First-principles data

formula; case; theory; remark; result
a-Si3N4 with 4.3 NH2/nm² and 4.3 NH/nm²; "reaction Si(OH)(OtBu)3 → C12H27O4Si* + H* (by O-H scission, opening one of the surface's Si-N bonds; Si(OH)(OtBu)3 = tris(tert-butoxy)(hydroxy)silane), 1.16 nm² supercell, gas pressure 10 Pa"; transition-state theory on r²SCAN+rVV10; "this method missed its lab check on sticking probabilities; a lower path may exist; crowded by its periodic images; its edge-sharing tetrahedra may be unusually reactive; one patch of a glass that a learned potential made; the slab has a lower form"; "Arrhenius parameter Ea for the rate constant from the adsorbed state at 250 °C 0.90 eV; log10(ν / s⁻¹) of the reaction out of the adsorbed state at 250 °C 12.6; log10[k(250 °C)/s⁻¹] for the adsorbed precursor state reacting 4.0; log10 of the backward rate constant (s⁻¹) at 250 °C 0.9; log10 of the forward rate per site in s⁻¹ at 250 °C, ignoring the reverse reaction 1.5"
amorphous SiO2 with 4.1 OH/nm²; "reaction O-H* + MoO2Cl2 → O-MoO2Cl* + HCl at a full inhibitor layer of 2,2,6,6-tetramethyl-3,5-heptanedione (enol) (bound by Hthd + OH* → C11H19O2* + H2O; 1.4 per nm²), less one molecule per cell,, 1.45 nm² supercell, gas pressure 10 Pa"; transition-state theory on r²SCAN+rVV10; "not checked against measurements; one patch of a glass that a learned potential made; the slab has a lower form; with estimated vibrations"; "Arrhenius parameter Ea for the rate constant from the adsorbed state at 400 °C 0.57 eV; log10(ν / s⁻¹) of the reaction out of the adsorbed state at 400 °C 13.2; log10[k(400 °C)/s⁻¹] for the adsorbed precursor state reacting 9.0; log10 of the backward rate constant (s⁻¹) at 400 °C 10.4; Arrhenius activation energy of the gaseous product's desorption step, 400 °C 0.40 eV; log10 of the pre-exponential of the product desorption step in s⁻¹ at 400 °C 15.6"
clean Ru(0001); "reaction NiCp2 → C10H9Ni* + H* (by C-H scission; NiCp2 = bis(cyclopentadienyl)nickel), 1.01 nm² supercell, gas pressure 10 Pa"; transition-state theory on rev-vdW-DF2//r²SCAN+rVV10; "this method missed its lab check on sticking probabilities; crowded by its periodic images; the adsorbed molecule has a nearly broken bond"; "Arrhenius parameter Ea for the rate constant from the adsorbed state at 250 °C 0.11 eV; log10[k(250 °C)/s⁻¹] for the adsorbed precursor state reacting 11.2"
amorphous Al2O3 with 7.2 OH per nm²; "reaction [C2H5O]* + MoF6 → F* + [C2H5O]MoF5 at a full inhibitor layer of ethanol (bound by EtOH + OH* → C2H5O* + H2O; 5.4 per nm²), 1.11 nm² cell, gas at 10 Pa"; transition-state theory on HSE06-D3(BJ)//r²SCAN+rVV10; "not checked against measurements; a higher saddle may lie on the way; from a constrained structure, not a true saddle; one patch of a glass that a learned potential made; the slab has a lower form; with estimated vibrations"; "Arrhenius parameter Ea for the rate constant from the adsorbed state at 400 °C 0.36 eV; log10[k(400 °C)/s⁻¹] for the adsorbed precursor state reacting 10.5; log10 of the backward rate constant (s⁻¹) at 400 °C 1.8; lg of the reactive collision probability at the surface at 400 °C -5.1"